{"formula": "L21 FeCo2Si", "case": "Ga substitutional on Fe (Ga_Fe), 1 in 8", "xc": "MACE-MPA-0 (machine-learned potential)", "substitution energy E_sub [eV]": -0.1}
{"formula": "Ga2Ag2Se3Po", "sg": "C2, #5", "xc": "DD-RSH-CAM", "calculated largest energy gap near the Fermi level [eV]": 1.194, "calculated energy gap between occupied and unoccupied states [eV]": 1.194}
{"formula": "SnTa2O6", "sg": "C2/m, #12", "xc": "r²SCAN", "calculated VBM–CBM gap [eV]": 2.5}
{"formula": "Y2Ni2Cu3", "sg": "C2/m", "case": "(100) surface, 8.8 Å film", "xc": "r²SCAN", "mean nearest-neighbor separation [Å]": 2.518, "film thickness measured between the outermost atomic centers [Å]": 6.999, "minimum atomic pair distance r_min [Å]": 2.397}
{"formula": "CuMgSb", "sg": "Cmc21, #36", "case": "neutral Mg antisite on the Cu site (Mg_Cu), 24-atom cell", "xc": "r2SCAN+D4+SOC", "density of states within about 0.4 eV of the Fermi energy [states/eV per atom]": 0.179}
{"formula": "ordered Ta1.5Nb2.5W3", "sg": "Amm2, #38", "xc": "GGA-PBEsol", "remark": "doubtful: it relaxed to a cell whose proportions differ from the given one's by over 8%", "V/N [Å³ per atom]": 17}
{"formula": "Rh2MgSi (001) surface", "sg": "Cmcm, #63", "case": "10.5 Å film", "xc": "HSE", "calculated VBM–CBM gap [eV]": 0.0}
{"formula": "Pb2SnS2Te", "sg": "P-3m1", "case": "(10-10) surface, 3.7 Å film", "xc": "HSE", "remark": "doubtful: the cell's symmetry or starting geometry may have kept it from a lower structure", "E_vac − E_CBM [eV]": 3.5}
{"formula": "TiNa2F6", "sg": "P-31m, #162", "xc": "PBE0", "onset energy of strong light absorption (abs. coeff. 10/μm) [eV]": 8.065, "optical reflectance for 589 nm light [%]": 3.296, "real refractive index (589 nm)": 1.444, "imaginary refractive index (589 nm)": 0.000, "real refractive index (193 nm)": 1.601, "imaginary refractive index (193 nm)": 0.000, "measured": "TiNa2F6 (P321): refractive index = 1.412 (at 589 nm, least principal value)"}
{"formula": "RhNbSb", "sg": "F-43m, #216", "xc": "DFT-LDA", "remark": "doubtful: it includes the strain energy of another functional's geometry", "ΔE_f [eV atom⁻¹]": -0.3}
{"formula": "Al5GaN6", "sg": "Amm2, #38", "case": "neutral Al-site vacancy (V_Al) (site 1 of 5), 48-atom cell", "xc": "GGA-PBEsol", "average displacement of first-nearest-neighbor atoms away from the defect site [Å]": 0.101, "maximum host-atom displacement [Å]": 0.310}
{"formula": "zircon-type VScO4", "sg": "I41/amd, #141", "case": "In substitutional on Sc (In_Sc), 1 in 8", "xc": "HSE", "lattice parameter a [Å]": 6.779, "c [Å]": 6.122, "mean distance between the dopant and its 8 nearest neighbours [Å]": 2.299, "relative variation of the volume per atom [%]": 0.520}
{"formula": "In3AsSb2", "sg": "C2/m, #12", "case": "P substitutional on Sb (P_Sb) (next to 5 In and 1 Sb), 1 in 8", "xc": "r²SCAN", "density of states within about 0.4 eV of the Fermi energy [states/eV per atom]": 0.349}
{"formula": "Nb4Ta3 (110) surface", "sg": "I4/mmm, #139", "case": "9.3 Å film", "xc": "HSE", "WF [eV]": 4.8}
{"formula": "AlB2", "sg": "P6/mmm, #191", "case": "Mn substitutional on Al (Mn_Al), 1 in 24", "xc": "PBEsol+DMFT", "largest persistent d-electron local moment in the paramagnet [μB]": 1.915, "instantaneous d-shell moment (maximum over sites) [μB]": 2.593}
{"formula": "ordered Ge0.875Si0.125", "sg": "P21/m, #11", "case": "B substitutional on Si (B_Si), 1 in 4", "xc": "HSE", "calculated largest energy gap near the Fermi level [eV]": 0.506, "calculated energy gap between occupied and unoccupied states [eV]": 0.000}